amorphous InGaZnO4 of low density (5.53 g/cm³), Zn atom (neighbours O at 1.93, 1.93, 2.15 and 2.27 Å; H at 1.80 Å; nearest metal Zn at 2.96 Å; 1.8 Å from the defect) at interstitial H (charge 0; as H on metal; nearest metals Zn at 1.8 Å, Zn at 1.8 Å, Zn at 2.5 Å, Zn at 2.6 Å and Ga at 2.8 Å) by LAK on r²SCAN geometries (remark: a learned potential made the glass; the structure isn't a minimum in HSE06; this form is never the stable one in HSE06) => s-channel spin population in the atom's projector augmented-wave sphere -0.005 electrons, p spin population ρp inside the atom's PAW sphere 0.017 electrons, d-projected spin population within the atomic PAW sphere 0.046 electrons
gallium zinc oxide (amorphous, 1 Ga per 1 Zn), Zn atom (neighbours O at 1.99, 2.00, 2.02, 2.26 and 2.35 Å; nearest metal Ga at 2.87 Å; 4.2 Å from the defect) at an O vacancy (charge +1; the missing O was bonded to 1 Ga and 2 Zn; nearest metals Ga at 1.5 Å, Zn at 2.1 Å, Zn at 2.2 Å, Ga at 2.9 Å and Ga at 3.2 Å) by DFT (r2SCAN) (remark: a learned potential made the glass; this form is never the stable one in HSE06) => s-channel spin population in the atom's projector augmented-wave sphere 0.003 electrons, p spin population ρp inside the atom's PAW sphere 0.001 electrons, d-projected spin population within the atomic PAW sphere 0.002 electrons